C1 Si3 Ti5 in P63/mcm (face: (1 0 0), rich: Ti) was studied in DFT-r2SCAN, where its surface energy of the lowest termination of (100) at the Ti-rich limit equals 2.07 J/m² and its work function of the lowest termination of (100) at the Ti-rich limit equals 4.57 eV.